compound & case & functional & remark & a_iso(¹⁴N) [MHz] & dipolar hyperfine coupling T of ¹⁴N (A∥ = A_iso + 2T) [MHz] \\
\hline
wurtzite AlN & S–Ge complex (S(N)–Ge(Al)), charge -1, spin 1/2, about Cs symmetry, nucleus: N with 4 Al at 1.86 to 1.92 Å, 3.11 Å from the atom with the most spin, mean of 2 alike & r²SCAN on HSE06 geometries & in a test radical the isotropic part was over 25% off the all-electron value & 9.14 & 0.81 \\
alpha-GaN & Au-for-Ga substitution (Au(Ga)), charge +1, spin 3/2, about C3v symmetry, nucleus: N with 4 Ga at 1.93 to 1.96 Å, 4.93 Å from the atom with the most spin, mean of 6 alike & r²SCAN on HSE06 geometries & in a test radical the isotropic part was over 25% off the all-electron value & 1.29 & 0.61 \\